Simulation summary

compound	system	method	remark	Si-H distance in the transition state (breaking bond) [Å]	magnitude of the transition state's imaginary frequency (rigid slab) [cm-1]	net Bader charge on the adsorbate in the transition state [e]	zero-point correction to the forward barrier [eV]
decomposition of SiHCl₃* to SiCl₃* + H* over silicon-terminated tetragonal WSi₂(112) with preadsorbed chlorine (8.0 atoms/nm²)	simulation cell of 1.24 nm² in the surface plane	rev-vdW-DF2	the surface itself rearranges; counts from the reactant's rearranged layer; the top may be too high, as its layer is in a higher form than the reactant's; may include a further rebuilding of the surface	1.72	342	-0.20	-0.10
SiH₃Cl(ads) → SiH₂Cl(ads) + H(ads) on acac-precovered (2.6 nm⁻²) Co/Si-terminated CoSi(100)	1.56 nm² cell, acac: acetylacetonate	rev-vdW-DF2	the barrier may be too high, as the path starts above the reactants' lowest state	2.12	320	-0.27	-0.03
Si₂H₆* → SiH₃SiH₂* + H* on Mo₃Si(110), Si-terminated, 3.7 PF₃ nm⁻² precoverage	simulation cell of 1.35 nm² in the surface plane	rev-vdW-DF2	the layer rearranges into a higher form than its reference, and a lower one may exist	2.25	496	-0.33	-0.07